Simulation summary

r²SCAN+rVV10 gives Sr₂IrZn (R3m) a σ_abs/V for a small spherical nanoparticle in water at λ = 400–700 nm of 27 μm²/μm³ and a σ_abs/V for a small spherical nanoparticle in water at λ = 700–1350 nm of 10 μm²/μm³.
r2SCAN meta-GGA gives LaSeF (P6₃/mmc) a heat of formation of -3.3 eV/atom.
r2SCAN meta-GGA gives YCoCuGe₂ (I4̄m2) a Ge quadrupolar coupling constant C_Q (absolute value) of 28.3 MHz and a highest ν_NQR(Ge) of 4.68 MHz.
r2SCAN meta-GGA gives Zr3Ti2Ir3 (P63/mcm) a V/N of 18 Å^3/atom.
r2SCAN meta-GGA gives MnZn6 (R-3m) a V/N of 15 Å^3/atom.
r2SCAN meta-GGA gives U₂Fe₃Si₅ (Ibam) a modulus of elasticity in shear of 93.0 GPa, a Young's modulus E of 225 GPa, a Poisson's ratio σ of 0.21, a density of 8.67 g/cm3, a bulk modulus (K) of 128 GPa and a universal anisotropy factor A_U of 0.10.
r²SCAN+rVV10 predicts that InSb₂Te (P4/mmm) has an interband contribution to ε_2 at 3 eV of 9.2 and an interband contribution to ε_2 at 5 eV of 3.6.
r2SCAN meta-GGA gives Eu5Si3 (I4/mcm) an occupation n_5d per Eu atom of 1.5, a normalized first moment of the occupied Eu 5d projected density of states about E_F of -1.92 eV, an occupation n_4f per Eu atom of 6.8, a normalized first moment of the occupied Eu 4f projected density of states about E_F of -0.36 eV, an occupation n_3p per Si atom of 3.0 and a normalized first moment of the occupied Si 3p projected density of states about E_F of -1.62 eV.
r²SCAN + spin-orbit coupling predicts that GaSnCl3 (R-3) has a spin-orbit-induced spin splitting in the valence band of 0.00 meV, a valence-band spin-splitting strength α_v of 0.00 eV Å, a CB spin splitting of 0.00 meV and a k-linear conduction-band spin-splitting coefficient of 0.00 eV Å.
r2SCAN meta-GGA gives CuTaNbTe4 (Pm) an occupation n_5s per Te atom of 1.8, a normalized first moment of the occupied Te 5s projected density of states about E_F of -11.57 eV, an occupation n_5p per Te atom of 4.3 and a normalized first moment of the occupied Te 5p projected density of states about E_F of -3.23 eV.
r2SCAN meta-GGA predicts that YV2B6 (P6/mmm) has a total magnetic moment per atom of 0.0 μB/atom.
r2SCAN meta-GGA predicts that AgAlCr₄Se₈ (F4̄3m) has a computed volume deformation potential of the minimum direct band gap of 2.71 eV, a d ln M/d ln V of 0.48 and a bulk modulus (K) of 75.8 GPa.
r²SCAN+rVV10 predicts that Ba₆Au₂TlI₃ (C2/m) has a ⟨q_Bader⟩(Ba) of 1.25 e, a ⟨q_Bader⟩(Au) of -1.60 e, a ⟨q_Bader⟩(Tl) of -1.66 e and a ⟨q_Bader⟩(I) of -0.87 e.
r²SCAN+U predicts that CuRuF₇ (Imma) has a Ru quadrupolar coupling constant C_Q (absolute value) of 115 MHz and a highest ν_NQR(Ru) of 34.5 MHz.
r²SCAN+rVV10 predicts that GaSnBi₂ (P4/mmm) has a λ_dip (reflectance) of 390 nm and a R_min at the reflectivity dip of 76 %.
r2SCAN meta-GGA predicts that Li₄DyHo₃S₈ (R3̄m) has a hull distance of 0.0 meV/atom and a density of 4.84 g/cm3.